First-principles data

## second intermediate in the aqueous cleavage of the Ge-O bond of Ge(OH)3-OSiH3 (a cluster model of SiGe's oxide) by H3PO4, 6 further explicit waters, etchant at 1 mol/L, associative path; at this point: adduct
ωB97M-V/SMD//B3LYP-D4 results
WBI(Ge–O_leaving): 0.38
IAO charge on the central Ge atom: 1.75 e
IAO charge on the leaving O: -0.84 e

## amorphous In-Ga-Zn oxide (In:Ga:Zn = 1:3:2), H atom (of a hydroxyl; nearest O at 0.971 and 2.04 Å; its O has Ga at 1.91 Å (which has 5 O), Zn at 2.07 Å (5 O)) at interstitial H (charge +1; as a hydroxyl; nearest metals Ga at 2.3 Å, Ga at 2.4 Å, Zn at 2.5 Å, Zn at 2.9 Å and Ga at 3.1 Å)
HSE06 on r²SCAN geometries results
remark: such values missed their lab check, which had only other elements; a learned potential made the glass; includes a lasting rearrangement of the glass
²H quadrupole coupling C_Q (eQV_zz/h): 0.278 MHz
asymmetry parameter η of the electric field gradient tensor: 0.07

## surface reaction SiH<sub>3</sub>CH<sub>3</sub>* → SiH<sub>2</sub>CH<sub>3</sub>* + H* over NiSi(111) (Ni/Si termination) at an acac coverage of 1.9 per nm², 1.54 nm² cell, acac: acetylacetonate
r²SCAN+rVV10//rev-vdW-DF2 results
remark: the same calculation in rev-vdW-DF2 missed its lab check on clean surfaces' barriers
activation barrier relative to the adsorbed reactant: 0.21 eV
transition-state energy relative to the separately adsorbed products: 1.44 eV
apparent activation energy relative to the gas-phase reactant: -0.22 eV

## tetragonal strontium titanate, substitutional sodium impurity at the strontium site adjacent to a substitutional scandium impurity at the titanium site, charge -1, spin 1/2, about C1 symmetry, nucleus: Na with 9 O at 2.52 to 2.89 Å, part of the defect, 2.74 Å from the atom with the most spin
HSE06 results
remark: this charge is never the stable one; some of the distortion may be the host's own; the isotropic part lacks core polarization
isotropic part of the sodium-23 hyperfine tensor: -4.52 MHz
²³Na axial hyperfine parameter b (with A∥ = a + 2b): 0.72 MHz

## ferroelectric orthorhombic (Pca2_1) ZrO<sub>2</sub> with 3.12% uncompensated oxygen vacancies (per O site), (111) film at +2% biaxial strain, Zr32O62 cell, uniform polarization reversal with oxygen crossing the cation planes, through Pbcm
r2SCAN results
remark: the same calculation in r2SCAN+rVV10 missed its lab check; real films switch at far lower fields
theoretical intrinsic coercivity from the steepest slope of the polarization-reversal path, forward: 15.0 MV/cm
ideal coercive field from the steepest point of the switching energy profile, backward: 14.6 MV/cm

## fluorinated monoclinic HfO2(001), with 7.6 bridging F per nm², C atom (bonded to 4 F) of intact adsorbed CF4, coverage 0.95 per nm²
PBEsol ΔSCF on r²SCAN+rVV10 geometries results
remark: its lab check passed, but had no case like this; one of several forms of this termination; the surface is metastable, as it has a lower form
C 1s core ionization energy (relative to the vacuum level of the surface with no adsorbate, calibrated using one experimental peak): 300.99 eV

## cubic AlOs (Pm-3m, cubic), substitutional silver impurity at the osmium site
RPBE on r²SCAN geometries results
remark: not checked against measurements
heat of solution of silver (references: bulk Ag and bulk Os): 0.56 eV

## amorphous gallium-zinc oxide (1:2 Ga:Zn), O atom (bonded to 1 Ga and 2 Zn at 1.83 to 1.97 Å), defect-free, quenched sample 5
LAK on r²SCAN geometries results
remark: such values missed their lab check; a learned potential made the glass; the sign means little, as η is near 1
electric quadrupole coupling constant C_Q of the O-17 nucleus: 3.95 MHz